First-principles data

We ran HSE12s on Ir3Cu2 [R-3m] and found that its density of states within about 0.2 eV of the Fermi energy is 0.672 states/eV per atom.
When a barium atom occupying a niobium lattice site in rock-salt NbC [Fm-3m] (substituted fraction x = 1/16) is calculated with r2SCAN, the density of states within about 0.4 eV of the Fermi energy is 0.347 states/eV per atom.